First-principles data

1. Mg4Pd3In (P4/mmm): DFT-PBEsol density of states within about 0.4 eV of the Fermi level 0.336 states/eV per atom
2. Hg5Te8Zn3 (P1), I(Te) (site 2 of 8), 1/16 substitution: DFT-HSE06 calculated widest gap near the Fermi level 0.559 eV, calculated gap between filled and empty levels 0.000 eV
3. Mg6SrZn4 (P-6m2), neutral V(Zn) (8-fold site), 33-atom supercell, referenced to the pure elements: optB88-vdW (remark: doubtful: it includes the strain energy of another functional's geometry) formation energy 1.10 eV
4. (110) ClFeO2Sr surface (C2/m), 10.8 Å slab: PBEsol+DMFT (remark: not the ground state) largest lasting moment of a d shell in the paramagnet 4.708 μB, largest instantaneous moment of a d shell 4.734 μB
5. AlGaSb2 (P-4m2), neutral V(Sb) (next to 2 Al and 2 Ga), 48-atom supercell, referenced to the pure elements: MACE-MPA-0+D3(BJ) (machine-learned potential) (remark: doubtful) formation energy 2.46 eV
6. Cr3Si-type Nb3Rh, Mo(Nb), 1/24 substitution: r²SCAN+SOC (remark: doubtful: it includes the strain energy of another functional's geometry) substitution energy 0.45 eV
7. Co2IrRhY2 (C2/m): DFT-r2SCAN (remark: not the ground state) net magnetic moment 0.59 μB per atom
8. Rb2Pd3S4 (Fddd), (010) surface, 10.7 Å film: HSE03 work function 4.28 eV
9. MgPb4Se5 (C2/m): optB88-vdW (remark: doubtful: it includes the strain energy of another functional's geometry) formation energy -0.78 eV per atom
10. GaNiPd (P4/nmm), Zn(Pd), 1/8 substitution: PET-OMat-S (machine-learned potential) substitution energy 0.70 eV
11. Pt2RhZn4 (I4/mmm), neutral V(Zn), simulation box of 28 atoms: r²SCAN+D3(BJ) density of states within about 0.4 eV of the Fermi level 0.265 states/eV per atom
12. IrGa2 (P-62m): SevenNet-l3i5 (machine-learned potential) shear modulus (Hill average) 23.11 GPa, Young's modulus (Hill average) 66.09 GPa, elastic constant C11 190.5 GPa, elastic constant C12 161.1 GPa, elastic constant C13 121.8 GPa, elastic constant C33 222.0 GPa
13. AlC2Ta2W (P3m1), neutral V(W) (6-fold site), 48-atom supercell, referenced to the pure elements: DFT-r2SCAN formation energy -0.40 eV
14. chalcopyrite-type zinc tin antimonide: PBE0 calculated band gap 1.09 eV [experimental value: band gap = 0.4 eV (chalcopyrite, 298 K)]
15. CoPTe (Pca21): DFT-PBEsol elastic Debye temperature 474.1 K
16. CuF6K2Ni (I4/mmm), Ca(K), 1/6 substitution: DFT-PBEsol net spin moment of the cell 4 μB, largest spin moment on one atom 1.492 μB
17. (010) CaGePd surface (P21/c), 5.7 Å slab: DFT-r2SCAN density of states within about 0.2 eV of the Fermi level 0.567 states/eV per atom
18. (11-20) HfNW surface (P3m1), 7.8 Å slab: MS1 density of states within about 0.2 eV of the Fermi level 0.574 states/eV per atom
19. Cs2UBr6 (cesium hexabromouranate(IV)) (Fm-3m): DFT-r2SCAN largest spin moment on one atom 2.109 μB
20. InAlO2 (R-3m), neutral Al vacancy, 28-atom cell, from the pure elements: DFT-r2SCAN formation energy 11.42 eV
21. (11-20) AlPt2Y surface (R-3m), 8.7 Å slab: HSEsol work function 4.34 eV
22. Ni8Al (I4/mmm), (001) surface, 7.0 Å film: DFT (LDA) (remark: doubtful: it includes the strain energy of another functional's geometry) surface energy 3.17 J/m²
23. (101) BMg2Pd2Pt4 surface (I4/mmm), 4.6 Å slab: DFT-r2SCAN surface energy 1.64 J/m²
24. Li3O4U (I4/mmm): DFT-HSE06 calculated band gap 3.44 eV